{"formula": "3C-SiC", "sg": "F-43m", "case": "Fe on the C site, charge +1, 1 unpaired electron, Fe relaxed off the site, like an interstitial beside a vacancy, no free-carrier scattering", "xc": "HSE06 (partly with r2SCAN force constants) + T-matrix and Boltzmann transport", "remark": "the same calculation in r2SCAN missed its lab check on dopants that give free carriers; the defect's scattering is probably a little low; leaves out scattering by the defect's spin or reorientation; may not be converged in the phonon mesh; from a small supercell, whose images affect the defect strongly", "threshold defect concentration (lowering the lattice thermal conductivity at 300 K by 10%) [cm⁻³]": 1.5e+18, "threshold defect concentration (lowering the lattice thermal conductivity at 300 K by 50%) [cm⁻³]": 3.1e+19}
{"formula": "ZnInGaO4", "sg": "R3m", "case": "Li on the In site, ordered model, charge -2, no free-carrier scattering, averaged over directions", "xc": "PBEsol (partly with r2SCAN force constants) + T-matrix and Boltzmann transport", "remark": "the same calculation in r2SCAN missed its lab check on dopants that give free carriers; the defect's scattering is probably a little low; the real, disordered material conducts heat much less well; rough, as an atom is too loosely held to be harmonic", "threshold defect concentration (lowering the lattice thermal conductivity at 300 K by 10%) [cm⁻³]": 3.8e+19, "threshold defect concentration (lowering the lattice thermal conductivity at 300 K by 50%) [cm⁻³]": 5.8e+20}
{"formula": "C", "sg": "Fd-3m", "case": "substitutional Ba impurity, neutral", "xc": "PBEsol (partly with r2SCAN force constants) + T-matrix and Boltzmann transport", "remark": "the same calculation in r2SCAN missed its lab check; from a small supercell, whose images affect the defect strongly", "threshold defect concentration (lowering the lattice thermal conductivity at 300 K by 10%) [cm⁻³]": 8.7e+17, "threshold defect concentration (lowering the lattice thermal conductivity at 300 K by 50%) [cm⁻³]": 1.3e+19}
{"formula": "wurtzite AlN", "case": "Ta on the Al site, charge +2, no free-carrier scattering, averaged over directions", "xc": "r2SCAN + T-matrix and Boltzmann transport", "remark": "this method missed its lab check on dopants that give free carriers; the defect's scattering is probably a little low", "threshold defect concentration (lowering the lattice thermal conductivity at 300 K by 10%) [cm⁻³]": 1.5e+18, "threshold defect concentration (lowering the lattice thermal conductivity at 300 K by 50%) [cm⁻³]": 3.1e+19}
{"formula": "zinc-blende BP", "sg": "F-43m", "case": "C on the B site, neutral, 1 unpaired electron", "xc": "PBEsol (partly with r2SCAN force constants) + T-matrix and Boltzmann transport", "remark": "the same calculation in r2SCAN missed its lab check; leaves out scattering by the defect's spin or reorientation; from a small supercell, whose images affect the defect strongly; sensitive to a small gap between the defect's levels", "threshold defect concentration (lowering the lattice thermal conductivity at 300 K by 10%) [cm⁻³]": 8.4e+19}